DFT results

compound & space group & case & method & remark & result \\
\hline
VNi & P4/nmm & - & MS-PBEl & - & D(E) averaged from about 0.4 eV below to about 0.4 eV above E_F 0.876 states/eV per atom \\
orthorhombic V-Rh compound V₃Rh₅ & Amm2 & neutral point defect Vac_V (site 2 of 3), periodic cell with 32 atoms & DFT (PBEsol) & - & D(E) averaged from about 0.4 eV below to about 0.4 eV above E_F 1.031 states/eV per atom; spin polarization P close to the Fermi level 1.50 %; total spin moment per cell 1.819 μ_B; largest local magnetic moment (spin contribution) 0.562 μ_B \\
monoclinic Fe-Pd-Ni compound FePd₄Ni₇ & P2/m & - & DFT (PBEsol) & - & D(E) averaged from about 0.4 eV below to about 0.4 eV above E_F 1.271 states/eV per atom; spin polarization P close to the Fermi level -61.37 %; maximum zone-centre phonon frequency ω_max of the modelled cell 276.4 cm-1; largest local magnetic moment (spin contribution) 3.056 μ_B; Fe₅Ni₇–Pd₅Ni₇ mixing energy (Cmmm endmembers as reference) -25.37 meV per atom \\
triclinic Ti₆RuSi₁₁ (titanium ruthenium silicide) & P1 & pair in the far arrangement & DFT (LDA) & - & D(E) averaged from about 0.4 eV below to about 0.4 eV above E_F 0.510 states/eV per atom \\
trigonal Pd-In compound Pd₂In₃ & P3̄m1 & point defect Sb_In (11-fold site), 1 of 18 replaced & hybrid DFT (HSE06) & doubtful & D(E) averaged from about 0.4 eV below to about 0.4 eV above E_F 0.250 states/eV per atom \\
Si3CGe2 & P3m1 & As substituting for Ge (site 1 of 2), 1 in 8 & GFN1-xTB (tight binding) & - & D(E) averaged from about 0.4 eV below to about 0.4 eV above E_F 0.134 states/eV per atom \\
tetragonal Au-Ag-Al compound Au₄Ag₃Al & P4/mmm & neutral point defect V_Au (12-fold site), periodic cell with 32 atoms & DFT (r2SCAN) & - & D(E) averaged from about 0.4 eV below to about 0.4 eV above E_F 0.275 states/eV per atom \\
hexagonal zirconium monoxide & - & point defect Sc_Zr (6-fold site), Sc doping level: 5.56% & hybrid DFT (HSE06) & - & D(E) averaged from about 0.4 eV below to about 0.4 eV above E_F 0.086 states/eV per atom \\